[transition-state theory with Eckart tunneling on r2SCAN-D4//ωB97X-D3(BJ)] gas-phase abstraction Ni(dmap)2 + OH → Ni(CH3N(CH3)CH2CH(CH2)O)(dmap) + H2O, dmap: 1-dimethylamino-2-propoxide (remark: not checked against measurements; overstated, as the saddle lies below the reactants): log10 of the rate constant in cm³ molecule⁻¹ s⁻¹ (100 °C, high-pressure limit) = -9.3, log10 of the rate constant in cm³ molecule⁻¹ s⁻¹ (200 °C, high-pressure limit) = -9.3, log10 of the rate constant in cm³ molecule⁻¹ s⁻¹ (300 °C, high-pressure limit) = -9.6, log10 of the rate constant in cm³ molecule⁻¹ s⁻¹ (400 °C, high-pressure limit) = -10.0
[LDA] stack of two MoSSe monolayers with opposing dipoles (S-Mo-Se/Se-Mo-S) in the AbA BcB arrangement, stacking read from the bottom up, capitals denote anions, perpendicular displacement field D/ε0, positive from bottom to top, ions clamped, steps taken as upper minus lower vacuum with the bare field's potential drop subtracted (remark: not checked against measurements): electrostatic potential step at -2 V/nm = -2211.6 mV, electrostatic potential step at -1 V/nm = -1131.1 mV, electrostatic potential step at -0.4 V/nm = -482.9 mV, electrostatic potential step at 0 V/nm = -50.6 mV, electrostatic potential step at 0.4 V/nm = 381.6 mV, electrostatic potential step at 1 V/nm = 1029.7 mV